{"compound": "PaScOs2", "space_group": "Fm-3m", "method": "r²SCAN", "ρ_calc [g/cm³]": 14.56, "cohesion energy [eV per atom]": 7.03, "D(E_F) [per eV per atom]": 0.77}
{"compound": "SrMnO3", "space_group": "Pm-3m", "method": "r2SCAN+U", "ρ_calc [g/cm³]": 5.78}
{"compound": "Re3VZr2", "space_group": "#194", "method": "r²SCAN", "magnetic moment per atom [μ_B/atom]": 0.00}
{"compound": "Cu2MgS2", "space_group": "#5", "method": "r²SCAN", "computed energy gap [eV]": 1.98}
{"compound": "CoFe4Ir3", "space_group": "#123", "method": "r²SCAN", "ρ_calc [g/cm³]": 13.73, "E_hull (compound itself excluded from the hull) [meV/atom]": 31, "cohesion energy [eV per atom]": 5.77, "D(E_F) [per eV per atom]": 0.43}
{"compound": "B4ThV", "space_group": "#65", "method": "r2SCAN+rVV10", "ΔE_f [eV per atom]": -0.73}
{"compound": "KO6RuU", "space_group": "#216", "method": "r²SCAN", "ρ_calc [g/cm³]": 6.10, "E_hull (compound itself excluded from the hull) [meV/atom]": 78, "cohesion energy [eV per atom]": 5.50}
{"compound": "Cd2PdRh", "space_group": "#225", "method": "r²SCAN", "magnetic moment per atom [μ_B/atom]": 0.00}
{"compound": "FeMnPt2", "space_group": "#139", "method": "r²SCAN", "V/N [Å3/atom]": 14.3}
{"compound": "MgN2SrZn", "space_group": "#156", "method": "DD-RSH-CAM with spin-orbit coupling", "computed energy gap [eV]": 2.62}
{"compound": "Fe2GeO4", "space_group": "#227", "method": "r2SCAN+U", "transport spin polarization for the optimal current direction [%]": 0.0, "maximal altermagnetic spin-splitting energy [eV]": 0.00, "mean altermagnetic spin-splitting energy ⟨ΔE⟩ [eV]": 0.000, "energy of the lowest non-altermagnetic order relative to the lowest altermagnetic order [meV per magnetic atom]": -5.5}
{"compound": "Mn3V3O8", "space_group": "C2/m", "method": "r²SCAN", "ΔE_f [eV per atom]": -2.38}
{"compound": "NiPbYb2", "space_group": "#38", "method": "GGA-PBE", "ΔE_f [eV per atom]": -0.25}
{"compound": "Cu3MnO5", "space_group": "#10", "method": "r²SCAN", "ΔE_f [eV per atom]": -1.16}
{"compound": "F11LaZr2", "space_group": "#72", "method": "PBE0", "magnetic moment per atom [μ_B/atom]": 0.00}
{"compound": "AgBiCa2S4", "space_group": "#69", "method": "r²SCAN", "ΔE_f [eV per atom]": -1.38}
{"compound": "Bi6Li3Mg5Pr2", "space_group": "#160", "method": "r²SCAN", "ρ_calc [g/cm³]": 6.17, "E_hull (compound itself excluded from the hull) [meV/atom]": 108, "D(E_F) [per eV per atom]": 0.12}
{"compound": "LiAcSi", "space_group": "P63/mmc", "method": "r²SCAN", "computed energy gap [eV]": 0.00}
{"compound": "Cr2NaO4Tl", "space_group": "#12", "method": "GGA-PBE", "magnetic moment per atom [μ_B/atom]": 0.00}
{"compound": "Al2CuN4P", "space_group": "#82", "method": "HSEsol", "magnetic moment per atom [μ_B/atom]": 0.00}
{"compound": "La3N6Ru2", "space_group": "#139", "method": "r²SCAN", "ΔE_f [eV per atom]": -0.85}
{"compound": "MnO3Sm", "space_group": "#185", "method": "r2SCAN+U", "remark": "4f levels left out", "computed energy gap [eV]": 1.25}
{"compound": "CClPa", "space_group": "#129", "method": "r2SCAN+rVV10", "V/N [Å3/atom]": 18.2}
{"compound": "MgSeO3·H2O", "space_group": "P1", "method": "r2SCAN+U", "computed min. direct gap [eV]": 5.36}